First-principles data

Compound; Space group; Case; Functional; Remark; Result
LaRh2P2; I4/mmm; -; DFT-HSE06; -; computed band gap 0.00 eV
Li4Pt3Si; R32; Bi substituting for Si, 1 in 4; MS0; doubtful: it includes the strain energy of another functional's geometry; substitution energy 2.52 eV
PdTeSe; P21/m; (010) surface, 5.9 Å film; DFT-r2SCAN; -; density of states within about 0.2 eV of the Fermi level 0.435 states/eV per atom
Co8N; Fm-3m; (111) facet, 8.2 Å thick; HISS; doubtful: the run may have ended in a false, metastable or unconverged electronic or spin state; largest spin moment on one atom 2.200 μB
Ti4CoAl3; Cm; Ir atom occupying a Co lattice site (IrCo), 1 of 5 replaced; DFT-PBEsol; -; density of states within about 0.4 eV of the Fermi level 0.943 states/eV per atom
Mg3Ir2PtIn3; P-62m; neutral N interstitial, 27-atom cell, from the pure elements; vdW-DF-cx; doubtful: it includes the strain energy of another functional's geometry; formation energy 0.66 eV
LiNbO3-type zinc metagermanate; -; -; HISS; -; "computed widest gap near the Fermi level 4.786 eV; computed gap between filled and empty levels 4.786 eV"
Mg3Ni2In2; R-3m; (11-20) facet, 11.2 Å thick; DFT-r2SCAN; -; surface energy 1.05 J/m2